First-principles data

The band of the scissor of PH2 bonded to Si (one mode per cell) at the reacting site after the step PH3(g) → PH2* + H* (at two bonded surface atoms (bare Si and bare Si)) on otherwise H-terminated Si(110) (1.3 nm² cell) was studied in DFT-PBEsol (remark: not checked against measurements; the product may have lower forms), where its infrared intensity per cell for polarization perpendicular to the surface equals 1.1 km/mol.